- Zr<sub>4</sub>RuPd [P4/mmm, no. 123], point defect V<sub>Zr</sub><sup>×</sup> (13-fold site), 24-atom host supercell: hybrid DFT (HSE06) D(E) averaged from about 0.4 eV below to about 0.4 eV above E<sub>F</sub> 0.759 states/eV per atom
- RuSn<sub>2</sub> [I4/mcm, no. 140], point defect Fe<sub>Ru</sub>, on 1 of 8 sublattice sites: DFT-PBEsol D(E) averaged from about 0.4 eV below to about 0.4 eV above E<sub>F</sub> 0.655 states/eV per atom, electron spin polarization in an energy window around E<sub>F</sub> -10.82 %, net μ<sub>spin</sub> per cell 2.469 μB, maximum site-projected spin moment 2.268 μB
- Pd<sub>2</sub>CoNi<sub>3</sub>Sn<sub>8</sub> [P1, no. 1]: DFT (r2SCAN) D(E) averaged from about 0.4 eV below to about 0.4 eV above E<sub>F</sub> 0.448 states/eV per atom, energy relative to the composition-weighted average of PdNi<sub>2</sub>Sn<sub>4</sub> and PdCo<sub>2</sub>Sn<sub>4</sub> in their C2/m forms 0.197 meV atom⁻¹
- B1 zirconium monocarbide, point defect Gd<sub>Zr</sub>, on 1 of 16 sublattice sites: hybrid DFT (HSE06) D(E) averaged from about 0.4 eV below to about 0.4 eV above E<sub>F</sub> 0.136 states/eV per atom, electron spin polarization in an energy window around E<sub>F</sub> 0.54 %, net μ<sub>spin</sub> per cell 6.939 μB, maximum site-projected spin moment 6.962 μB
- Ti [P6/mmm]: hybrid DFT (HSE06) D(E) averaged from about 0.4 eV below to about 0.4 eV above E<sub>F</sub> 0.640 states/eV per atom
- Nb<sub>2</sub>MoCrN<sub>4</sub> [C2/m, no. 12], point defect Cr<sub>Nb</sub><sup>×</sup>, 32-atom host supercell: DFT (r2SCAN) (remark: doubtful) D(E) averaged from about 0.4 eV below to about 0.4 eV above E<sub>F</sub> 0.247 states/eV per atom, electron spin polarization in an energy window around E<sub>F</sub> 11.17 %, net μ<sub>spin</sub> per cell 0.355 μB, maximum site-projected spin moment 2.420 μB
- dizirconium silicide (Zr<sub>2</sub>Si) [P31m, no. 157], point defect Al<sub>Si</sub> (site 1 of 2), on 1 of 9 sublattice sites: mBEEF D(E) averaged from about 0.4 eV below to about 0.4 eV above E<sub>F</sub> 0.847 states/eV per atom
- TiMo<sub>3</sub>Se<sub>2</sub>Te<sub>6</sub> [P3m1, no. 156]: TPSS D(E) averaged from about 0.4 eV below to about 0.4 eV above E<sub>F</sub> 0.331 states/eV per atom